First-principles data

Calculations on C8H6N2O2S4 (P-1, #2) with RS-DDH yield a calculated smallest valence-to-conduction band gap at the same k-point of 2.486 eV.

With evGW@r2SCAN, we obtain for C4H16Cl6N2Pt (Immm, #71) (under uniaxial strain of -2.4% in the [100] direction) a calculated smallest valence-to-conduction band gap at the same k-point of 5.799 eV.

Calculations on Pb2HfSnO6 (Fm-3m, #225) with QSGW yield a calculated smallest valence-to-conduction band gap at the same k-point of 4.464 eV.

Calculations on TiSn2S3Se3 (R3, #146) with DFT-HSE06 yield a calculated smallest valence-to-conduction band gap at the same k-point of 1.249 eV.

Calculations on Ar (Fm-3m) (at 2 GPa) with HSE06+D3 yield a calculated smallest valence-to-conduction band gap at the same k-point of 10.60 eV and a H − H_bcc of -6.320 meV per atom. Measurements on Ar (solid, Fm-3m) at ambient pressure find a band gap of 14.16 eV.

Calculations on HfZrI4Cl2 (C2, #5) (under biaxial strain of +2% in the (001) plane, other dimensions fixed) with r2SCAN+D3(BJ) (remark: doubtful: the gap is so narrow that the bands may be crossed or inverted) yield a calculated smallest valence-to-conduction band gap at the same k-point of 0.217 eV.

With r2SCAN+D3(BJ), we obtain for CH7N7O4 (Pc, #7) a calculated smallest valence-to-conduction band gap at the same k-point of 2.684 eV.

With DFT-HSE06, we obtain for chalcopyrite-type ZGP (+3% strain along [110], no Poisson relaxation) a calculated smallest valence-to-conduction band gap at the same k-point of 1.947 eV, a strain energy of 8.728 meV per atom and a uniaxial stress (tension positive) of 4.487 GPa. As measured, unstrained ZnGeP2 (I-42d) has a smallest direct gap of 2.39 eV (300 K, reflectance spectra).

With DFT-HSE06, we obtain for YTlSeTe (P-6m2, #187) a calculated smallest valence-to-conduction band gap at the same k-point of 2.547 eV, a Voigt–Reuss–Hill shear modulus of 20.60 GPa, a VRH-averaged elastic modulus E of 52.00 GPa, an elastic tensor component C11 of 63.64 GPa, an elastic tensor component C12 of 22.37 GPa and an elastic tensor component C13 of 22.78 GPa.

Calculations on In2SnS5 (P1, #1) with r2SCANh yield a calculated smallest valence-to-conduction band gap at the same k-point of 2.529 eV.

With PBE0, we obtain for AuTlCl4 (C2/m, #12) (in the AuTlBr4 lattice) a calculated smallest valence-to-conduction band gap at the same k-point of 3.563 eV.

Calculations on Cs4Rb4ZnHgBi4 (C2/m, #12) (1.5 GPa) with DFT-PBEsol yield a calculated smallest valence-to-conduction band gap at the same k-point of 0.537 eV.